Compound  Symmetry  System  Theory  Remark  Formation energy [eV]
Cs$_2$NaAlF$_6$  Fm$\bar{3}$m  neutral vacant F site ($\mathrm{Va_{F}}$), 40-atom cell, from the pure elements  DFT-LDA  doubtful: it includes the strain energy of another functional's geometry  7.13
InGa$_5$P$_5$As  Cm  neutral vacant P site ($\mathrm{Va_{P}}$) (site 1 of 5), 36-atom cell, from the pure elements  SevenNet-0 (machine-learned potential)  -  0.89